Simulation summary

CH8N4O4S (P-1); MACE-MPA-0+D3(BJ) (machine-learned potential); ΔEf -0.83 eV atom⁻¹
Hf2TaRu (P4/mmm); TM; average DOS within approximately ±0.2 eV of the Fermi level 0.889 states/eV per atom; mean magnitude of the group velocity on the Fermi surface 4.256 10⁵ m/s
Al4B3N6P (R3m); r²SCAN; a-axis length 2.983 Å; c-axis lattice parameter 51.34 Å; mass per unit volume 3.215 g/cm3; mean distance to the closest neighbouring atom 1.716 Å
AlB2-type TiB2, uniaxial [11-20] strain of +1.2%; r²SCAN; a-axis length 3.032 Å; c-axis lattice parameter 3.214 Å; mass per unit volume 4.480 g/cm3; mean distance to the closest neighbouring atom 1.955 Å; minimum distance from Ti to its nearest neighbors 2.372 Å; longest center-to-vertex distance in the Ti coordination polyhedron 2.385 Å [experiment: unstrained TiB2 (hexagonal, P6/mmm): a = 3.03 Å, density 4520 kg/m³]
PuRh3 (Pm-3m), under biaxial strain of +2.4% in the (111) plane; GGA-PBEsol; lowest optical-branch frequency at the BZ center (negative for an imaginary mode) 72.17 1/cm
IrRe3 (Pm-3m); PET-OMat-S (machine-learned potential); polycrystalline longitudinal sound velocity 5.240 km/s; polycrystalline transverse sound velocity 2.860 km/s; Debye temperature derived from elastic moduli 386.3 K
InSiO3 (P-31m); GGA-PBEsol; theoretical min. direct gap 1.999 eV
BaIrPtSe6 (P312); GGA-PBEsol; theoretical energy band gap 0.00 eV
Ba3GeSe4 (P4/mmm); r²SCAN; energy at which optical absorption first reaches 10 per micrometre 1.609 eV; power reflection coefficient at 589 nm 36.86 %; refractive index at 589 nm 3.205; k (589 nm) 1.619; refractive index at 193 nm 2.155; k (193 nm) 1.388
ordered Nb2W2.5Mo0.5 (P4/mmm); PET-OMat-S (machine-learned potential); bulk modulus B0 237 GPa
PdGeS2Te (C2/m); r2SCAN+rVV10; ΔEf -0.37 eV atom⁻¹
SiAsH6F (R3m); r2SCAN+D3(BJ); theoretical energy band gap 5.07 eV
BaLa2MnS5 (I4/mcm), alternating spin-up and spin-down (101) planes; PBE0; theoretical energy band gap 2.95 eV
Ce2Au2O2TeS (Imma); r²SCAN; ΔEf -1.99 eV atom⁻¹
NiAs-type ScTe (P63/mmc), uniaxial [11-20] strain of -0.8%; LDA; average DOS within approximately ±0.2 eV of the Fermi level 0.875 states/eV per atom
ordered Al0.5Ga0.5 (Pm-3m); MACE-MPA-0 (machine-learned potential); structural energy difference relative to the Amm2 form 26.64 meV per atom
chalcopyrite CuGaTe2 (I-42d); GW (G0W0 from PBE); theoretical min. direct gap 0.966 eV [experiment: band gap 1.23 eV (chalcopyrite)]
ThZrTiO6 (Cm), uniaxial [100] strain of +1.6%, laterally clamped; r2SCAN+rVV10 (remark: doubtful); average electron effective mass 3.89 m0
Nb3Ru (Cmcm), +1% biaxial strain in the (001) plane; WC; average DOS within approximately ±0.2 eV of the Fermi level 0.615 states/eV per atom
W2Ir3Co3 (P-6m2), under biaxial strain of +0.75% in the (11-20) plane; PBEsol+DMFT; largest long-lived d-shell local moment in the paramagnetic state 0.344 Bohr magnetons; largest instantaneous d-shell magnetic moment 1.500 Bohr magnetons; mass enhancement m*/m 1.470
Zr4NiGaN2 (P-6m2), lattice parameters set to Ti4NiGaN2 values; BEEF-vdW; average DOS within approximately ±0.2 eV of the Fermi level 0.571 states/eV per atom
ordered Zr0.5Ti0.5O2 (P21), +1.12% [010]/[001] shear strain; rigid-ion Morse (force field) (remark: doubtful); energy relative to the unstrained structure 0.523 meV per atom; stress in shear 1.399 GPa
TiPtNiCd (I-4m2); r²SCAN; mean atomic volume 15.0 Å^3/atom
Ti3MoAlCo (Amm2); MS-PBEl; theoretical energy band gap 0.00 eV